First-principles data

We ran HSE on Ti3FeIrGa3 in P-6 and found that its formation energy is -0.48 eV per atom.
When Ta5Ti3C4 in Cm is calculated with HSE (remark: doubtful: the cell and its end members may not have kept one structure), the energy of mixing from Ti2C and Ta2C in the P-3m1 structure is 9.051 meV/atom.
When NbSiSb in P4/nmm is calculated with optB88-vdW, the lowest optical phonon at the zone centre (negative if imaginary) is 96.61 cm⁻¹.
When Ti2W3C5 in Amm2 is calculated with MACE-MPA-0 (machine-learned potential), the volume is 10.5 Å³ per atom.